Computed values

rev-vdW-DF2 run on MoO2(acac)2 adsorbed on Mo(321), acac: acetylacetonate (remark: some starts fell apart, so it may be short-lived) finished: intramolecular C–H bond length of the adsorbed species = 1.15 Å